C on O's site with added F near the interface of amorphous Al2O3 on amorphous InGaZnO4, 6.3 Å into the amorphous InGaZnO4 from interface 2 | r²SCAN (remark: one site in one model; one charge is only metastable; the glass itself may hold the carrier; includes a wider rearrangement of the stack; its depth differs with its charge; the same calculation in HSE06 missed its lab check) | transition level above valence band of amorphous InGaZnO4 (+5/+4) 1.86 eV
N_O+F near the a-SiO$_{2}$/a-InGaZnO$_{4}$ interface (model 2), 1.5 Å into the amorphous InGaZnO4 from interface 1 | HISS (remark: one site in one model; the defect moves or rebonds away from this site; includes a wider rearrangement of the stack; an unsure charge correction; its depth differs with its charge; the same calculation in HSE06 missed its lab check) | transition level above valence band of amorphous InGaZnO4 (+4/+3) 2.27 eV | transition level above valence band of amorphous InGaZnO4 (+3/0) 2.28 eV
O-deficient site (V_O) with 2 F added, close to the a-HfO$_{2}$/a-InGaZnO$_{4}$ interface, 2.0 Å into the amorphous InGaZnO4 from interface 2 | r²SCAN (remark: one site in one model; a metastable level in HSE06; the glass itself may hold the carrier; the same calculation in HSE06 missed its lab check) | transition level above valence band of amorphous InGaZnO4 (+1/0) 0.82 eV